First-principles data

Q: What does PET-OMat-S (machine-learned potential) give for Sc₃HfC₂Sb₂ [P3m1, #156]?
A: The E_f is -0.78 eV/atom.

Task: estimate the DFT (PBEsol) result for the (112̄0) face of GaBN₂ [P3m1, #156] (8.6 Å film).
Answer: E_vac − E_CBM 3.08 eV

Q: What does r2SCAN meta-GGA give for LaFeCoB₂ [I4̄m2, #119] (remark: doubtful: the average over energy may be far from the value at the Fermi level itself, and can even change the other way)?
A: The density of states N(E) averaged over approximately E_F ± 0.4 eV is 0.553 states/eV per atom.

Q: What does DFT (PBEsol) give for a neutral Zn monovacancy (V_{Zn}) in Au₁₀Zn₂Bi [P1̄, #2] (26-atom cell)?
A: The mean outward relaxation of the nearest neighbours around the defect is -0.048 Å and the maximum host-atom displacement is 0.299 Å.

Task: estimate the HSE06 hybrid DFT result for the (010) face of ordered In₀.₅Ga₀.₅P₀.₅Sb₀.₅ [Cm, #8] (10.6 Å film).
Answer: E_vac − E_CBM 3.88 eV

Task: estimate the HSE06 hybrid DFT result for Cu₅Hg₂Al [Fmmm, #69].
Answer: average volume per atom 14.5 Å^3/atom

Q: What does DFT-LDA give for the (110) surface of Rh5Cu [P4/mmm] (3.8 Å film)?
A: The WF is 5.50 eV.

Q: What does DFT (PBEsol) give for an In atom occupying an Al lattice site (In_{Al}) (site 7 of 7) in Al₇As₅Sb₂ [R3m, #160] (1 in 21) (remark: doubtful)?
A: The theoretical max. energy gap near E_F is 0.484 eV.

Task: estimate the HSE06+D3 result for a 2D sheet of AsP₅ [Cm, #8] (1 layer) (remark: doubtful).
Answer: VBM depth below vacuum 5.49 eV

Task: estimate the r2SCAN meta-GGA result for a Ta atom occupying a Ge lattice site (Ta_{Ge}) in kesterite copper zinc germanium sulfide [I4̄, #82] (1 in 4).
Answer: substitution energy E_sub -0.63 eV

Task: estimate the GAM result for a Te atom occupying a Sb lattice site (Te_{Sb}) (next to 3 Ga and 1 In) in ordered In₀.₂₅Ga₀.₇₅P₀.₂₅Sb₀.₇₅ [Amm2, #38] (1 in 12).
Answer: theoretical HOMO-LUMO gap 0.000 eV

Task: estimate the GAM result for ordered NbPtS₂Te₀.₅Se₁.₅ [P1, #1] (remark: doubtful: it includes the strain energy of another functional's geometry).
Answer: E_f -0.20 eV/atom

Task: estimate the HSE06 hybrid DFT result for the (010) surface of La2Ni2Ga [C2/c] (5.5 Å film).
Answer: WF 2.62 eV

Task: estimate the r2SCAN meta-GGA result for Sc substituting for Ni in L12 Ni3Ge [Pm-3m] (1 in 24).
Answer: a-axis length 3.569 Å, ⟨d_NN⟩ (dopant site, 12-fold coordination) 2.601 Å and change in cell volume per atom 2.952 %

Task: estimate the SCAN+rVV10 result for Pb substituting for Bi in BiInNi2O6 [R3] (1 in 4).
Answer: density of states N(E) averaged over approximately E_F ± 0.4 eV 0.249 states/eV per atom, spin polarisation of the electronic states near the Fermi level 65.28 %, net spin magnetic moment per cell 9 μB and maximum local spin moment 1.416 μB

Q: What does DFT (PBEsol) give for YCo₂Si₂ [I4/mmm, #139]?
A: The density of states N(E) averaged over approximately E_F ± 0.4 eV is 0.608 states/eV per atom.